{"formula": "intermediate in the gas-phase ligand-exchange reaction TiF4 + Ga(CH3)3 → Ti(CH3)F3 + Ga(CH3)2F", "case": "singlet state, after bond formation but before bond cleavage", "xc": "ωB97X-D3(BJ)", "Ti-F distance (bond that the reaction breaks) [Å]": 1.98, "Ti-F Mayer bond order (bond that the reaction breaks)": 0.47, "Ga-C distance (bond that the reaction breaks) [Å]": 2.24, "Ga-C Mayer bond order (bond that the reaction breaks)": 0.36, "Ti-C distance (bond that the reaction forms) [Å]": 2.23, "Ti-C Mayer bond order (bond that the reaction forms)": 0.79}
{"formula": "protolytic elimination of HF from TiF4 + PH3 to form Ti(PH2)F3 in the gas phase", "xc": "ωB97X-D3(BJ)", "Ti-F distance (reacting bond in the first reactant) [Å]": 1.74, "Ti-F Mayer bond order (reacting bond in the first reactant)": 0.98, "Hirshfeld charge on the Ti in the first reactant [e]": 0.84, "H-P distance (reacting bond in the second reactant) [Å]": 1.42, "H-P Mayer bond order (reacting bond in the second reactant)": 0.98}